Computed values

the second transition state in the aqueous cleavage of the Ta-O bond of TaO(OH)2-OTaO(OH)2 (a cluster model of Ta2O5) by HF, 2 further explicit waters, etchant at 1 mol/L, a path on which the metal first binds the new group; at this point: Ta-O breaks by B3LYP-D4/C-PCM (remark: the vibrations don't confirm a saddle) => d(Ta–O) for the bond to the leaving group 3.349 angstrom, unsigned wavenumber of the imaginary mode 22 1/cm
the product complex of the gas-phase ligand exchange TaH3(CH3O)2 + SiH4 → TaH4(CH3O) + SiH3OCH3, singlet by ωB97X-D3(BJ) => tantalum–oxygen distance for the bond that the reaction cleaves 2.18 angstrom, Mayer bond index of the Ta-O bond that the reaction cleaves 0.38, silicon–hydrogen distance for the bond that the reaction cleaves 1.97 angstrom, Mayer bond index of the Si-H bond that the reaction cleaves 0.26, d(Ta–H) for the bond formed by the reaction 1.83 angstrom, Mayer bond order (MBO) of the Ta–H bond created during the reaction 0.69
Ta(CH3)3Cl2 + CH3OH → Ta(CH3O)(CH3)3Cl + HCl (gas-phase protonolysis) by ωB97X-D3(BJ) => length of the new tantalum–oxygen bond in the first reaction product 1.85 angstrom, Mayer bond order (MBO) of the newly formed Ta–O bond in the first product 1.20, Hirshfeld stockholder charge on the first product's tantalum atom 0.71 e, length of the newly formed H–Cl bond in the second product 1.28 angstrom, second-product Mayer bond order for the newly created H–Cl bond 0.99
TS for Ta-O bond rupture in TaO(OH)2-OTaO(OH)2 (cluster model of Ta2O5) by aqueous OH⁻, 4 further explicit waters, etchant at 1 mol/L, hydrolysis; at this point: Ta-O breaks by B3LYP-D4/C-PCM => d(Ta–O) for the bond to the leaving group 2.930 angstrom, unsigned wavenumber of the imaginary mode 69 1/cm
activated complex of the gas-phase reaction in which Si2H6 silylates Ta(CH3O)5 to yield Ta(CH3O)4(SiH3) and SiH3OCH3, singlet pathway by ωB97X-D3(BJ) => length of the breaking Ta–O bond 2.14 angstrom, Mayer bond order of the breaking Ta–O bond 0.47, d(Si–Si) of the breaking bond 2.51 angstrom, Mayer BO (Si-Si, breaking) 0.74, r(Ta–Si) for the bond being formed 2.87 angstrom, forming-bond Ta-Si Mayer BO 0.33
INT2 for Ta–O bond cleavage in TaO(OH)2-OTaO(OH)2 (Ta2O5 cluster model) by aqueous HF2⁻, no further explicit waters, etchant at 1 mol/L, a path on which the metal first binds the new group; at this point: with the bond whole and a new group other than water on the metal by B3LYP-D4/C-PCM => d(Ta–O) for the bond to the leaving group 2.019 angstrom
Ta(CH3O)5···N2H4 precursor complex on the gas-phase protolysis pathway to Ta(NH2NH)(CH3O)4 + CH3OH, total electron spin 0 by ωB97X-D3(BJ) => tantalum–oxygen distance for the bond that the reaction cleaves 1.99 angstrom, Mayer bond index of the Ta-O bond that the reaction cleaves 0.88, hydrogen–nitrogen distance for the bond that the reaction cleaves 1.02 angstrom, Mayer bond index of the H-N bond that the reaction cleaves 0.97, d(Ta–N) for the bond formed by the reaction 2.38 angstrom, Mayer bond order (MBO) of the Ta–N bond created during the reaction 0.43